Simulation summary

When tetragonal BiIn₂Te (space group P4/mmm) is calculated with PET-OMat-S (machine-learned potential), the lowest ω_opt(Γ) (< 0 if imaginary) is -33.87 1/cm.
When rhombohedral Ga₆O (space group R3̄m) is calculated with r²SCAN, the lowest ω_opt(Γ) (< 0 if imaginary) is 59.99 1/cm.
When monoclinic K₄S₄Th (space group C2/m) is calculated with GGA-PBEsol, the lowest ω_opt(Γ) (< 0 if imaginary) is 73.95 1/cm, the average electronic part of the relative permittivity is 3.716 and the directionally averaged long-wavelength refractive index is 1.928.
We ran MACE-MPA-0 (machine-learned potential) on tetragonal GeNb₂O₈Zr (space group I4̄2m) and found that its lowest ω_opt(Γ) (< 0 if imaginary) is 96.26 1/cm.
When rhombohedral CO₂ (space group R3̄c) is calculated with BLYP+D3, the lowest ω_opt(Γ) (< 0 if imaginary) is 47.80 1/cm.
When orthorhombic AsF₅N₂ (space group Immm) is calculated with PET-MAD-S 1.6+D3(BJ) (machine-learned potential), the lowest ω_opt(Γ) (< 0 if imaginary) is -81.80 1/cm.
We ran GGA-PBEsol on tetragonal CuHfNb₂ (space group P4/mmm) and found that its lowest ω_opt(Γ) (< 0 if imaginary) is 79.25 1/cm.
We ran GGA-PBEsol on monoclinic Al₁₅La₃O₃₇Si₅ (space group Cc) (remark: doubtful: the cell isn't fully relaxed) and found that its lowest ω_opt(Γ) (< 0 if imaginary) is 63.13 1/cm.
When cubic CuFe₇ (space group Fm3̄m) is calculated with EAM (force field), the lowest ω_opt(Γ) (< 0 if imaginary) is 92.19 1/cm.
When Co3Pb (space group Cmcm) is calculated with GGA-PBEsol, the lowest ω_opt(Γ) (< 0 if imaginary) is 63.21 1/cm.
When triclinic C₁₆H₈N₂ (space group P1̄) is calculated with PET-OMat-S+D3(BJ) (machine-learned potential), the lowest ω_opt(Γ) (< 0 if imaginary) is 47.76 1/cm.
When tetragonal Ga₄Pd₃Sr₂Zn (space group P4̄m2) is calculated with PET-OMat-S (machine-learned potential), the lowest ω_opt(Γ) (< 0 if imaginary) is 25.67 1/cm.
When tetragonal Pd₆SbTa (space group P4/mmm) is calculated with GGA-PBEsol, the lowest ω_opt(Γ) (< 0 if imaginary) is 76.69 1/cm.
When tetragonal Cu₂Mo (space group I4/mmm) is calculated with SevenNet-0 (machine-learned potential), the lowest ω_opt(Γ) (< 0 if imaginary) is 116.7 1/cm.
We ran PET-OMat-S (machine-learned potential) on BaMg2Au3 (space group P4/mmm) and found that its lowest ω_opt(Γ) (< 0 if imaginary) is 42.26 1/cm.
We ran AM05 on AlB2-type HfB2 (space group P6/mmm) (+3% uniaxial strain along [0001], other dimensions held) and found that its lowest ω_opt(Γ) (< 0 if imaginary) is 431.1 1/cm.
We ran rev-vdW-DF2 on rock-salt BiLu (space group Fm3̄m) (-0.5% uniaxial strain along [001]) (remark: doubtful: the pseudopotential, basis or grid may have caused an error) and found that its lowest ω_opt(Γ) (< 0 if imaginary) is 116.1 1/cm.
We ran GGA-PBEsol on tetragonal ReW₈ (space group I4/mmm) and found that its lowest ω_opt(Γ) (< 0 if imaginary) is 117.9 1/cm.
When cubic AgAlLiSc (space group F4̄3m) is calculated with HSE, the lowest ω_opt(Γ) (< 0 if imaginary) is 181.3 1/cm.
We ran r2SCAN+D3(BJ) on C8H9NSe (space group P-1) (at 0.5 GPa) and found that its lowest ω_opt(Γ) (< 0 if imaginary) is 53.09 1/cm.
When rhombohedral B₂CLa (space group R3̄m) is calculated with GGA-PBEsol, the lowest ω_opt(Γ) (< 0 if imaginary) is 125.6 1/cm.
When monoclinic C₆Nb₃Ti₂W (space group C2/m) is calculated with SevenNet-0 (machine-learned potential), the lowest ω_opt(Γ) (< 0 if imaginary) is 83.94 1/cm.
We ran PET-MAD-S 1.6+D3(BJ) (machine-learned potential) on monoclinic C₃₈H₂₂ (space group P2₁/c) (at 2 GPa) and found that its lowest ω_opt(Γ) (< 0 if imaginary) is 39.67 1/cm.
We ran PET-OMAD-S (machine-learned potential) on tetragonal HgIr₃V₂ (space group P4/mmm) and found that its lowest ω_opt(Γ) (< 0 if imaginary) is 51.79 1/cm.
We ran PET-OMat-S (machine-learned potential) on tetragonal Al₄Ga₃Nb (space group I4/mmm) and found that its lowest ω_opt(Γ) (< 0 if imaginary) is -95.43 1/cm.
When monoclinic ordered In₀.₈Al₀.₂Sb (space group Cm) is calculated with PET-OMat-S (machine-learned potential), the lowest ω_opt(Γ) (< 0 if imaginary) is 33.35 1/cm.
We ran PET-OMat-S (machine-learned potential) on orthorhombic AuInNi₄ (space group Cmmm) and found that its lowest ω_opt(Γ) (< 0 if imaginary) is 71.63 1/cm.
When HfSiSe (space group P4/nmm) (+1% biaxial strain in the (100) plane) is calculated with r²SCAN, the lowest ω_opt(Γ) (< 0 if imaginary) is 90.48 1/cm.
When triclinic C₁₀H₁₈Br₂N₄S₂Sn (space group P1̄) is calculated with PET-OMAD-S+D3(BJ) (machine-learned potential), the lowest ω_opt(Γ) (< 0 if imaginary) is 17.04 1/cm.
We ran PET-OMat-S (machine-learned potential) on Hf4Fe4Au2Rh2AlIn3 (space group Fmm2) and found that its lowest ω_opt(Γ) (< 0 if imaginary) is 65.64 1/cm.
We ran HSE on rhombohedral BaCoLa₂ (space group R3̄m) and found that its lowest ω_opt(Γ) (< 0 if imaginary) is 21.88 1/cm.
We ran PET-OMat-S (machine-learned potential) on tetragonal AlGaNi₃W (space group P4mm) and found that its lowest ω_opt(Γ) (< 0 if imaginary) is 99.92 1/cm.